Computed values

LDA gives Zn5S4Te (space group I-4) a directionally averaged hole effective mass (harmonic mean) of 0.363 m0.
r2SCAN+rVV10 predicts that MgSiS3 (space group C2/c, No. 15) has a directionally averaged hole effective mass (harmonic mean) of 1.117 m0.
PBEsol predicts that Na2HgSnSSe3 (space group Cm, No. 8) (remark: doubtful) has a directionally averaged hole effective mass (harmonic mean) of 1.005 m0.
GLLB-SC predicts that SNF3 (space group Pnma, No. 62) has a directionally averaged hole effective mass (harmonic mean) of 3.701 m0.
PBEsol gives SrPbSn2O6 (space group I-42m, No. 121) ((100) biaxial strain, ε = -1.5%) a directionally averaged hole effective mass (harmonic mean) of 1.427 m0, a median ħω of optical transitions of 6.871 eV, a strain energy per atom of 5.786 meV per atom and a mean in-plane stress (negative in compression) of -4.486 GPa.
PBEsol predicts that RbCrS2O8 (space group P-3, No. 147) (under +1.2% shear between [0001] and [1-100]) (remark: doubtful) has a directionally averaged hole effective mass (harmonic mean) of 8.394 m0.
r2SCAN predicts that ZnSc4As4S (space group R3m) has a directionally averaged hole effective mass (harmonic mean) of 2.138 m0.
GAM gives CsCuBr2I (space group I4/mmm, No. 139) (remark: doubtful: the gap is so narrow that the bands may be inverted) a directionally averaged hole effective mass (harmonic mean) of 1.577 m0.
r2SCAN predicts that Al3As2Sb (space group P31m) has a directionally averaged hole effective mass (harmonic mean) of 0.286 m0.
PBEsol predicts that K6ZnCdH10 (space group I-42m) (+2% biaxial strain in the (001) plane, other dimensions held) has a directionally averaged hole effective mass (harmonic mean) of 1.904 m0, a strain energy per atom of 1.252 meV per atom and a mean in-plane stress (negative in compression) of 0.678 GPa.
MS1 predicts that Ba3SrO4 (space group Amm2) has a directionally averaged hole effective mass (harmonic mean) of 2.027 m0.
r2SCAN predicts that CdZn4S2Se3 (space group Imm2, No. 44) ((100) biaxial strain, ε = -3%) has a directionally averaged hole effective mass (harmonic mean) of 0.332 m0, a strain energy per atom of 15.68 meV per atom and a mean in-plane stress (negative in compression) of -3.740 GPa.